{"compound": "Ag3AuO10Ru2", "space_group": "Pmm2, no. 25", "method": "rev-vdW-DF2", "average volume per atom [Å^3/atom]": 15.1}
{"compound": "CMo2NTa2", "space_group": "P-3m1, no. 164", "system": "B_C, 1 of 4 replaced", "method": "PBEsol", "substitution energy [eV]": 0.40}
{"compound": "Al3CuRu2(100)", "space_group": "P4/nmm, no. 129", "system": "8.5 Å thick", "method": "LDA", "remark": "doubtful: it includes the strain energy of another functional's geometry", "E_surf [J/m2]": 2.29}
{"compound": "ordered Hg0.5Mg0.5Te", "space_group": "R3m, no. 160", "system": "Te_Hg⁰, 28-atom supercell, elemental reference states", "method": "LDA", "remark": "doubtful", "ΔEf [eV]": 1.60}
{"compound": "Ga3Y4Zn(010)", "space_group": "Imm2, no. 44", "system": "6.4 Å thick", "method": "HSE06", "mean density of states in a window of roughly ±0.2 eV centred on EF [states/eV per atom]": 0.837}
{"compound": "CoCuNi2(11-20)", "space_group": "R-3m, no. 166", "system": "4.9 Å thick", "method": "PBEsol", "E_surf [J/m2]": 2.56}
{"compound": "Al3LaNi2", "space_group": "P6/mmm, no. 191", "system": "Al_Ni⁰, 54-atom supercell, elemental reference states", "method": "OFR2", "remark": "doubtful: it includes the strain energy of another functional's geometry", "ΔEf [eV]": 0.34}
{"compound": "TiAl3-type InPd3", "space_group": "I4/mmm, no. 139", "system": "Cu_In, 1 of 8 replaced", "method": "HSE06", "remark": "doubtful", "substitution energy [eV]": 2.22}